Co(CO)₃(NO) adsorbate on NH₂/NH-terminated β-Si₃N₄(0001) (6.0 NH₂ nm⁻², 6.0 NH nm⁻²), coverage 0.67 per nm², intact by HSE06-D3//r2SCAN+rVV10 (remark: not checked against measurements) => adsorption energy (negative if bound) -0.45 eV
gas-phase dissociative electron attachment e⁻ + HfCpBr → HfCp + Br⁻ by CCSD(T)//ωB97X-D3(BJ) (remark: not checked against measurements; a ground state's spin is unsure; spin-contaminated) => thermochemical threshold energy at 0 K 1.39 eV
monoclinic zirconium(IV) oxide (P2₁/c), C_Zr center, neutral, C relaxed off the site, like an interstitial beside a vacancy, 1e20 defects/cm³ by PBEsol (partly with r2SCAN force constants) + T-matrix and Boltzmann transport (remark: the same calculation in r2SCAN missed its lab check; the host's anharmonic force constants fit less well than usual) => mean phonon-defect scattering rate from the mass change alone (1.5 THz) 0.35 ns⁻¹, mean phonon-defect scattering rate from the mass change alone (2 THz) 1.0 ns⁻¹, mean phonon-defect scattering rate from the mass change alone (3 THz) 5.6 ns⁻¹, mean phonon-defect scattering rate from the mass change alone (4 THz) 15 ns⁻¹, mean phonon-defect scattering rate from the mass change alone (6 THz) 62 ns⁻¹, mean phonon-defect scattering rate from the mass change alone (8 THz) 61 ns⁻¹
CH₂-bridged OSG (SiCOH) with CH₂ at 25% of the bridging sites (modeled as Si₃₂C₁₆O₄₈H₃₂), reaction Si-C + HCl → Si-Cl + H-C of one molecule with one Si-C bond, at one 1.9 Å bond picked for a low product, with the attacked Si bonded to 1 O and 3 C, and the leaving C to 2 H and 2 Si at angles of 108°, 109° and 117° to the bond by rev-vdW-DF2 on r2SCAN+rVV10 geometries (remark: barely checked against measurements; the glass is a bond-switching model; probably about 0.2 eV too low, to judge by coupled cluster on molecules) => transition-state energy (relative to the free gas and the empty glass) 2.12 eV, activation barrier (from the molecule's lowest state beside the bond) 2.25 eV